First-principles data

pre-reactive complex in the gas-phase insertion reaction of AlCl3 with SiCl2 to give Al(SiCl3)Cl2, singlet
functional: ωB97X-D3(BJ)
ΔS with respect to the free reactants at 298 K and 1 bar: -162.3 J/(mol K)
length of the additional Al-Cl bond between the two reactants: 2.23 Å
Mayer bond order of the additional Al–Cl bond between the two reactants: 0.74
overall charge on the first reactant's atoms by Hirshfeld (stockholder) partitioning: -0.08 e

product complex of the gas-phase reaction Si(CH3)2(N(CH3)2)2 + Si(O)(OSiH3)3 → Si(CH3)2(N(CH3)2)(N(CH2)(CH3)) + Si(OH)(OSiH3)3, doublet; second reactant: a molecular model of a non-bridging oxygen, which is an Si-O radical; surface modeled: silica
functional: ωB97X-D3(BJ)
ΔS with respect to the free reactants at 298 K and 1 bar: -208.0 J/(mol K)
overall charge on the first reactant's atoms by Hirshfeld (stockholder) partitioning: 0.30 e
net spin population on the first reactant fragment: 0.95

product complex of the gas-phase protolysis Rh(acac)(cod) + HI → Rh(cod)I + Hacac, singlet; Hacac: acetylacetone (enol), acac: acetylacetonate, cod: 1,5-cyclooctadiene
functional: ωB97X-D3(BJ)
ΔS with respect to the free reactants at 298 K and 1 bar: -137.0 J/(mol K)
overall charge on the first reactant's atoms by Hirshfeld (stockholder) partitioning: 0.22 e

pre-reaction complex of the gas-phase reaction HfCl4 + HOSiH2OSiH2OH → Hf(OSiH2OSiH2OH)Cl3 + HCl, singlet; path: direct proton transfer from the second OH; second reactant: a molecular model of a pair of neighbouring silanols; surface modeled: silica
functional: ωB97X-D3(BJ)
ΔS with respect to the free reactants at 298 K and 1 bar: -203.8 J/(mol K)
length of the additional Hf-O bond between the two reactants: 2.32 Å
Mayer bond order of the additional Hf–O bond between the two reactants: 0.34
overall charge on the first reactant's atoms by Hirshfeld (stockholder) partitioning: -0.31 e

reactant complex of the gas-phase reaction Ru(tmm)(CO)2 + Si(OH)(NH2)3 → RuH(OSi(NH2)3)(tmm)(CO)2, singlet; second reactant: a molecular model of a silanol on nitride; surface modeled: silicon nitride; tmm: trimethylenemethane
functional: ωB97X-D3(BJ)
ΔS with respect to the free reactants at 298 K and 1 bar: -197.5 J/(mol K)
length of the additional Ru-N bond between the two reactants: 2.23 Å
Mayer bond order of the additional Ru–N bond between the two reactants: 0.38
overall charge on the first reactant's atoms by Hirshfeld (stockholder) partitioning: -0.14 e

the product complex of the gas-phase reaction MoOF4 + Si(NH2)3 → MoOF3 + SiF(NH2)3, doublet; second reactant: a molecular model of a K centre, which is a threefold Si with an unpaired electron; surface modeled: silicon nitride
functional: ωB97X-D3(BJ)
ΔS with respect to the free reactants at 298 K and 1 bar: -183.7 J/(mol K)
Mo–N bond length for the shorter additional bond between the two reactants: 2.23 Å
bond order (Mayer) of the shorter extra molybdenum–nitrogen bond joining the two reactants: 0.46
Mo–N bond length for the longer additional bond between the two reactants: 2.54 Å
MBO(Mo–N) for the longer additional inter-reactant bond: 0.26
overall charge on the first reactant's atoms by Hirshfeld (stockholder) partitioning: -0.56 e

intermediate in the gas-phase ligand-exchange reaction ZrCl4 + Al(C2H5)3 → Zr(C2H5)Cl3 + Al(C2H5)2Cl, singlet, with both the old and the new bonds
functional: ωB97X-D3(BJ)
ΔS with respect to the free reactants at 298 K and 1 bar: -194.4 J/(mol K)
length of the additional Zr-Al bond between the two reactants: 2.74 Å
Mayer bond order of the additional Zr–Al bond between the two reactants: 0.18
length of the additional Zr-C bond between the two reactants: 2.60 Å
Mayer bond order of the additional Zr–C bond between the two reactants: 0.38
overall charge on the first reactant's atoms by Hirshfeld (stockholder) partitioning: -0.15 e

encounter complex for gas-phase conversion of Ti(CH3)Cl3 and AlH3 into TiHCl3 and AlH2(CH3) by ligand exchange, singlet
functional: ωB97X-D3(BJ)
ΔS with respect to the free reactants at 298 K and 1 bar: -147.9 J/(mol K)
length of the additional Ti-Al bond between the two reactants: 2.98 Å
Mayer bond order of the additional Ti–Al bond between the two reactants: 0.24
length of the additional Cl-Al bond between the two reactants: 2.23 Å
Mayer bond order of the additional Cl–Al bond between the two reactants: 0.70
overall charge on the first reactant's atoms by Hirshfeld (stockholder) partitioning: 0.03 e

reactant complex (RC) of the protolysis Al(CH3)2Cl(g) + N2H4(g) → Al(NH2NH)(CH3)Cl(g) + CH4(g), singlet
functional: ωB97X-D3(BJ)
ΔS with respect to the free reactants at 298 K and 1 bar: -162.8 J/(mol K)
overall charge on the first reactant's atoms by Hirshfeld (stockholder) partitioning: -0.29 e

complex of RhH(PF3)2 with AlH2Cl formed when RhCl(PF3)2 and AlH3 exchange ligands in the gas phase, singlet
functional: ωB97X-D3(BJ)
ΔS with respect to the free reactants at 298 K and 1 bar: -144.2 J/(mol K)
length of the additional Rh-Al bond between the two reactants: 2.47 Å
Mayer bond order of the additional Rh–Al bond between the two reactants: 0.52
length of the additional Rh-H bond between the two reactants: 1.69 Å
Mayer bond order of the additional Rh–H bond between the two reactants: 0.48
overall charge on the first reactant's atoms by Hirshfeld (stockholder) partitioning: -0.07 e

the product complex of the gas-phase ligand exchange Al(CH3CH(CH3)O)(CH3)2 + SiH2Cl2 → Al(CH3)2Cl + SiH2ClOCH(CH3)2, singlet
functional: ωB97X-D3(BJ)
ΔS with respect to the free reactants at 298 K and 1 bar: -204.4 J/(mol K)
overall charge on the first reactant's atoms by Hirshfeld (stockholder) partitioning: 0.07 e

reactant complex of the gas-phase reaction Ru(C2H5)Cp(CO)2 + Si(OH)(NH2)3 → Ru(OSi(NH2)3)(C2H5)(CO)2 + CpH, singlet; second reactant: a molecular model of a silanol on nitride; surface modeled: silicon nitride
functional: ωB97X-D3(BJ)
ΔS with respect to the free reactants at 298 K and 1 bar: -182.7 J/(mol K)
overall charge on the first reactant's atoms by Hirshfeld (stockholder) partitioning: 0.08 e